Computed values

r2SCAN predicts that In2N7Ti6 (R-3m) has a mass per unit volume of 5.94 g/cm³, a formation energy with respect to competing phases of 99 meV atom⁻¹, an E_coh of 5.92 eV atom⁻¹ and a DOS at the Fermi level of 0.34 per eV per atom.